{"compound": "CaHSeI", "space_group": "No. 12", "method": "r2SCAN+rVV10", "formation energy from the elements [eV per atom]": -1.25}
{"compound": "LiCuSn", "space_group": "No. 194", "method": "DFT-PBEsol", "magnetic moment [μB per atom]": 0.00}
{"compound": "LaBi2SbO6", "space_group": "No. 36", "method": "DFT-PBEsol", "theoretical Eg [eV]": 1.95}
{"compound": "LuMn3B2", "space_group": "P6/mmm", "method": "DFT (r2SCAN)", "density [g/cc]": 8.42, "energy relative to the most stable decomposition products [meV per atom]": 45, "cohesive energy per atom [eV per atom]": 4.75, "N(EF) [per eV per atom]": 0.49}
{"compound": "ScNb2AlC2", "space_group": "No. 194", "method": "r2SCAN, harmonic", "frequency of the lowest-lying optic mode at the Brillouin-zone centre (r²SCAN, imaginary taken as negative) [1/cm]": 72, "r2SCAN frequency of the highest-lying Γ phonon before the LO-TO correction [1/cm]": 660, "lowest cell-doubling phonon frequency (r2SCAN, negative if imaginary) [1/cm]": 43, "softest unstable phonon frequency calculated with the r2SCAN functional (negative, or 0 if there is none) [1/cm]": 0, "phonon cutoff frequency from r2SCAN [1/cm]": 660, "average phonon frequency ⟨ω⟩ calculated with r2SCAN [1/cm]": 348}
{"compound": "Na2Sr(CO3)2", "space_group": "No. 1", "method": "DFT (r2SCAN)", "average volume per atom [A^3/atom]": 12.0}
{"compound": "Ra2AgBi", "space_group": "Fm-3m", "system": "carriers: holes", "method": "a thermal average over PBEsol's bands (fitted to HSE06's, with spin-orbit coupling)", "hole conductivity effective mass (HSE06 bands) [m_e]": 0.273}
{"compound": "LiMnP", "space_group": "P4/nmm", "method": "r2SCAN+rVV10", "maximum eigenvalue of the hole effective-mass tensor [m_e]": 18.59, "energy separation between the highest and second-highest valence bands at the VBM k-point [eV]": 0.00, "minimum energy separation to the next conduction band for states near the CBM [eV]": 0.00, "minimum energy spacing between the highest and second-highest valence bands near the band edge [eV]": 0.00}
{"compound": "Ti3Te4", "space_group": "No. 176", "method": "r2SCAN+rVV10", "density [g/cc]": 5.85, "energy relative to the most stable decomposition products [meV per atom]": 12, "cohesive energy per atom [eV per atom]": 4.40, "N(EF) [per eV per atom]": 0.43}
{"compound": "Rb2AuF", "space_group": "I4/mcm", "method": "r2SCAN+rVV10", "average volume per atom [A^3/atom]": 29.3}
{"compound": "Y2O2S", "space_group": "No. 194", "method": "DFT (r2SCAN)", "density [g/cc]": 4.87, "energy relative to the most stable decomposition products [meV per atom]": 6, "cohesive energy per atom [eV per atom]": 6.89, "observed": "Y2O2S (trigonal, P-3m1): density 4.86 g/cm³ (293 K)"}
{"compound": "Li6AsN", "space_group": "No. 166", "method": "DFT-PBEsol", "formation energy from the elements [eV per atom]": -0.35}
{"compound": "Sr2MgO2F2", "space_group": "No. 139", "method": "DFT (r2SCAN)", "theoretical smallest valence-to-conduction band separation at the same k-point [eV]": 3.79}
{"compound": "ordered Ba0.75Sr0.25", "space_group": "No. 221", "method": "DFT (r2SCAN)", "average volume per atom [A^3/atom]": 65.0}
{"compound": "Cd2Br5(CN)", "space_group": "No. 8", "method": "r2SCAN+rVV10", "average volume per atom [A^3/atom]": 34.4}
{"compound": "Na7Hf6F31", "space_group": "R-3", "method": "DFT (r2SCAN)", "formation energy from the elements [eV per atom]": -3.79}